When C on N's site next to interstitial H in wurtzite AlN (P63mc) (in its lowest form at each charge) is calculated with DD-r2SCAN (remark: not checked against measurements), the defect relaxation volume for q = 0 is 4.8 Å^3, the dE_f/dε for biaxial strain in the (001) plane, tension positive, q = 0 is -81 meV/%, the strain derivative of the defect formation energy for uniaxial stress along [100] (tensile strain positive), charge state 0, minimum over defect orientations is -59 meV/% and the strain sensitivity of the defect formation energy under [100] uniaxial tensile stress, signed maximum over orientations (q = 0) is -14 meV/%.
When a Si interstitial defect in GaP (ground-state configuration along the migration path) is calculated with HSE06 hybrid DFT (remark: a rival form or path lies close; not checked against measurements), the relaxation volume ΔV$_{rel}$ of the +2 charge state, Fermi energy at the valence band edge is 21.8 Å^3 and the V$_{rel}$ (q = +2, E$_F$ = CBM) is 15.3 Å^3.
We ran r2SCAN meta-GGA on off-center B on Ni's site in Ni2Si (Pnma) (the 4c Ni site whose nearest neighbor is Si at 2.29 Å) (remark: a host atom left its site as it relaxed; another form has nearly the same energy) and found that its point-defect relaxation volume from a 192-site supercell calculation is 0.6 Å^3, its d$_{min}$(defect–Si) is 2.02 Å, its off-centre displacement of the B defect atom from its site is 0.96 Å and its Bader charge of the B defect atom is -1.19 e.
When Zr on Ge's site at the extrinsic stacking fault on (111) in Ge (Fd-3m) (charge 0) is calculated with r2SCAN (VASP), the defect relaxation volume away from the fault, in the bulk-like region is 5.4 Å^3.
We ran DFT (PBEsol) on interstitial Cl in rutile GeO2 (P42/mnm) (in the lowest form on its migration path) (remark: a rival form or path lies close; not checked against measurements) and found that its relaxation volume ΔV$_{rel}$ of the +1 charge state, Fermi energy at the valence band edge is 22.7 Å^3 and its V$_{rel}$ (q = +1, E$_F$ = CBM) is 31.0 Å^3.
When the N-vacancy pair (N$_{\mathrm{O}}$–v$_{\mathrm{Zn}}$) in OZn (lowest-energy structure taken separately for each charge) is calculated with HSE06 hybrid DFT (remark: not checked against measurements), the relaxation volume ΔV$_{rel}$ of the +1 charge state, Fermi energy at the valence band edge is 14.3 Å^3, the V$_{rel}$ (q = +1, E$_F$ = CBM) is 16.9 Å^3, the formation energy shift per percent of tensile biaxial (001) strain, q = +1, at E$_F$ = E$_V$ is -149 meV/%, the strain sensitivity of the defect formation energy under [100] uniaxial tensile stress, signed minimum over orientations (q = +1, Fermi level at VBM) is -60 meV/% and the maximum strain derivative of the defect formation energy over orientations, uniaxial tension along [100], charge state +1, Fermi level at the VBM is -28 meV/%.
We ran HSE06 hybrid DFT on interstitial O in β-Ga2O3 (C2/m) (in its lowest form at each charge) (remark: not checked against measurements) and found that its relaxation volume ΔV$_{rel}$ of the +1 charge state, Fermi energy at the valence band edge is 9.4 Å^3 and its V$_{rel}$ (q = +1, E$_F$ = CBM) is 16.8 Å^3.
We ran r2SCAN meta-GGA on off-center substitutional Cl at the Ti site in Si$_3$Ti$_5$ (P6$_3$/mcm) (Ti site, Wyckoff position 4d) and found that its point-defect relaxation volume from a 192-site supercell calculation is 4.3 Å^3, its d$_{min}$(defect–Si) is 2.46 Å and its off-centre displacement of the Cl defect atom from its site is 0.77 Å.
When interstitial Si in alpha-quartz SiO2 (P3221) (in its lowest form at each charge) is calculated with DD-r2SCAN (remark: a doubtful state; depends on the cell's size; not checked against measurements), the relaxation volume ΔV$_{rel}$ of the +4 charge state, Fermi energy at the valence band edge is 2.2 Å^3, the V$_{rel}$ (q = +4, E$_F$ = CBM) is 84.9 Å^3, the formation energy shift per percent of tensile biaxial (001) strain, q = +4, at E$_F$ = E$_V$ is -7 meV/%, the strain sensitivity of the defect formation energy under [100] uniaxial tensile stress, signed minimum over orientations (q = +4, Fermi level at VBM) is -25 meV/% and the maximum strain derivative of the defect formation energy over orientations, uniaxial tension along [100], charge state +4, Fermi level at the VBM is 36 meV/%.
We ran DFT (PBEsol) on the Zr–vacancy pair (Zr$_{\mathrm{Au}}$–v$_{\mathrm{Au}}$) in Au (ground-state configuration along the migration path) (remark: this method missed its lab check) and found that its relaxation volume is -3.8 Å^3.
When a F interstitial defect in Si$_2$Ti (Fddd) (most stable site without zero-point energy, F next to 1 Si and 2 Ti, host Si displaced off the lattice sites) is calculated with r2SCAN meta-GGA (remark: rough, from a coarse k-mesh), the relaxation volume is 13.8 Å^3.
We ran r2SCAN meta-GGA on a missing Sc atom in ScSi (Cmcm) and found that its point-defect relaxation volume from a 192-site supercell calculation is -1.4 Å^3 and its shortest vacancy–Si distance is 2.72 Å.